DFT results

Crystal, Symmetry, Method, Result
trigonal Bi8Se, No. 164, r2SCAN+rVV10, second-largest principal plasma energy ħω_p as a fraction of the largest 1; solar absorptance of a flat surface 14 %; visible light transmission (VLT) at 10 nm film thickness 17 %; −ε1/ε2 at 633 nm 2.04; spectral reflectance at 633 nm 87 %; ΔR between polarizations at 633 nm 0 points
triclinic Mg2Ti8N11, No. 2, r2SCAN meta-GGA, second-largest principal plasma energy ħω_p as a fraction of the largest 0.91; solar absorptance of a flat surface 60 %; visible light transmission (VLT) at 10 nm film thickness 48 %; −ε1/ε2 at 633 nm 0.00; spectral reflectance at 633 nm 29 %; ΔR between polarizations at 633 nm 3 points
cubic Fe7Co, No. 229, r2SCAN meta-GGA, second-largest principal plasma energy ħω_p as a fraction of the largest 1; solar absorptance of a flat surface 39 %; visible light transmission (VLT) at 10 nm film thickness 24 %; −ε1/ε2 at 633 nm 0.04; spectral reflectance at 633 nm 53 %; ΔR between polarizations at 633 nm 0 points
tetragonal LaIn14As, No. 123, r2SCAN+rVV10, second-largest principal plasma energy ħω_p as a fraction of the largest 1; solar absorptance of a flat surface 13 %; visible light transmission (VLT) at 10 nm film thickness 16 %; −ε1/ε2 at 532 nm 2.40; spectral reflectance at 532 nm 87 %; ΔR between polarizations at 532 nm 1 points
trigonal Ga7N6, No. 156, r2SCAN meta-GGA, second-largest principal plasma energy ħω_p as a fraction of the largest 1; solar absorptance of a flat surface 74 %; visible light transmission (VLT) at 200 nm film thickness 7 %; −ε1/ε2 at 555 nm 0.00; spectral reflectance at 555 nm 20 %; ΔR between polarizations at 555 nm 8 points
trigonal Na3Ba2N, No. 164, r2SCAN meta-GGA, second-largest principal plasma energy ħω_p as a fraction of the largest 1; solar absorptance of a flat surface 37 %; visible light transmission (VLT) at 10 nm film thickness 80 %; −ε1/ε2 at 633 nm 2.07; spectral reflectance at 633 nm 62 %; ΔR between polarizations at 633 nm 47 points
trigonal La8Mg2P3S6, No. 164, r2SCAN+rVV10, second-largest principal plasma energy ħω_p as a fraction of the largest 1; solar absorptance of a flat surface 58 %; visible light transmission (VLT) at 200 nm film thickness 4 %; −ε1/ε2 at 555 nm 0.00; spectral reflectance at 555 nm 18 %; ΔR between polarizations at 555 nm 4 points
Ti9O2N4, P-3c1, r2SCAN meta-GGA, second-largest principal plasma energy ħω_p as a fraction of the largest 0.91; solar absorptance of a flat surface 46 %; visible light transmission (VLT) at 200 nm film thickness 0.00 %; −ε1/ε2 at 555 nm 0.00; spectral reflectance at 555 nm 49 %; ΔR between polarizations at 555 nm 4 points
hexagonal Zr2CN, No. 194, r2SCAN meta-GGA, second-largest principal plasma energy ħω_p as a fraction of the largest 1; solar absorptance of a flat surface 53 %; visible light transmission (VLT) at 10 nm film thickness 41 %; −ε1/ε2 at 633 nm 0.00; spectral reflectance at 633 nm 39 %; ΔR between polarizations at 633 nm 15 points